[ωB97X-D3(BJ)] product adduct Nb(N(CH3)2)4I···HN(CH3)2 of the gas-phase protolysis of Nb(N(CH3)2)5 by HI, total electron spin 0: niobium–nitrogen distance for the bond that the reaction cleaves = 2.47 angstrom, Nb-N Mayer bond order (bond broken by the reaction) = 0.30, hydrogen–iodine distance for the bond that the reaction cleaves = 2.70 angstrom, H-I Mayer bond order (bond broken by the reaction) = 0.05, Nb–I distance (bond formed in the reaction) = 2.91 angstrom, Nb–I Mayer BO (bond made in the reaction) = 0.92